Simulation summary

Cr2Sc4Si3C3 (space group C2/c, monoclinic) | HSE06 | calculated E_gap: 0.0 eV
BiMg3Y4 (space group R-3m, rhombohedral) | r²SCAN | calculated E_gap: 0.0 eV
PaGaRbBr6 (space group P-31c, trigonal) | r2SCAN+rVV10 | calculated E_gap: 1.3 eV
K5PtAuO2 (space group P4/mmm) | HSE06 | calculated E_gap: 0.8 eV
RbMnVCl6 (space group C2) | r2SCAN+U+rVV10 | calculated E_gap: 1.4 eV
Cd4O3F (space group Pmn2_1, orthorhombic) | HSE06 | calculated E_gap: 0.0 eV
NbUNa2O6 (space group P4mm, tetragonal) | r2SCAN+U | calculated E_gap: 2.4 eV
ordered Cs0.5Rb0.5TlBr4 (space group I-4, tetragonal) | HSE06 | calculated E_gap: 3.0 eV